| crystal | case | functional | remark | net Sc growth per cycle at 100 °C [atoms/nm²] |
|---|---|---|---|---|
| thermal ALD of ScSi on Sc/Si-terminated ScSi(010) (axes c < a < b) from ScCp3, then Si2Cl6, then H2 | doses: 10 Pa for 2 s then 100 Pa for 10 s then 100 Pa for 10 s, with 5 s purges | a mean-field microkinetic model on optB88-vdW//rev-vdW-DF2 (worse than guessing on published processes) | this model missed its lab check; the model has no silicide that is richer in Si; the precursor already loosens a ligand as it lands; the model has no sink for the precursor's carbon, so any that stays limits growth; some by-products' volatility is assumed; no growth of ScSi, with solid ScCl3 favoured; that may be false, as this functional puts deposition too far uphill | 0.00 |